DFT results

the reaction RuOF4* → RuF4* + O* on Ru(0001) precovered with 11.8 F per nm² (1.02 nm² cell) was studied in RPBE//rev-vdW-DF2 (remark: it binds differently on the clean surface), where its change in transition-state energy from the clean surface, with both energies relative to the gas equals 6.55 eV.